monoclinic Hf2Nb7 (C2/m, no. 12) | SG4 | near-Fermi-level density of states (DOS, window half-width ≈ 0.4 eV) 1.366 states/eV per atom
monoclinic tin monophosphide (Cm, no. 8) | DFT (r2SCAN) | near-Fermi-level density of states (DOS, window half-width ≈ 0.4 eV) 0.068 states/eV per atom
Ti2RhAl8 (P4/mmm) | vdW-DF3-opt2 | near-Fermi-level density of states (DOS, window half-width ≈ 0.4 eV) 0.459 states/eV per atom
trigonal In6N3PAs2 (P31m, no. 157) | r2SCAN+D3(BJ)-ATM | near-Fermi-level density of states (DOS, window half-width ≈ 0.4 eV) 0.125 states/eV per atom
hexagonal Zr5MoN6 (P-6m2, no. 187) | MS-PBEl | near-Fermi-level density of states (DOS, window half-width ≈ 0.4 eV) 0.414 states/eV per atom
tetragonal LaAg4 (I4/mmm, no. 139) | mBEEF | near-Fermi-level density of states (DOS, window half-width ≈ 0.4 eV) 0.428 states/eV per atom
cubic PbWO3 (Pm-3m, no. 221) | r2SCAN+rVV10 | near-Fermi-level density of states (DOS, window half-width ≈ 0.4 eV) 0.403 states/eV per atom
tetragonal Ba3Lu2O7 (I4/mmm, no. 139) | DFT-PBEsol | near-Fermi-level density of states (DOS, window half-width ≈ 0.4 eV) 0.856 states/eV per atom